The etch step (*Si)2(*SiH)SiF + HF(g) + H2O(g) → (*Si)(*SiH)SiF2 + *SiH + H2O(g) (HF breaking the Si-Si back bond, with H2O as the proton's relay; doped with As; As in place of a subsurface Si, two bonds from the site) on H/Si(100)-(2×1) with H-Si-Si-H dimers (1.18 nm² cell) was studied in r2SCAN+rVV10 (remark: a state is metallic, and so sensitive to the k-mesh; for very heavy doping, and the dopant's effect is uncertain by about 0.1 eV), where its dipole moment change Δμz per cell (z pointing out of the surface, after minus before the step, any volatile product removed) equals -0.06 e Å.

Within r2SCAN+rVV10, the etch step (*O)3SiF + HF(g) + H2O(g) → (*O)2SiF2 + *OH + H2O(g) (HF breaking the Si-O back bond, with H2O as the proton's relay; biaxially strained by -2%) on α-cristobalite SiO2(101) with 4.9 single silanols per nm² (1.57 nm² cell) is found to have a dipole moment change Δμz per cell (z pointing out of the surface, after minus before the step, any volatile product removed) of -0.03 e Å.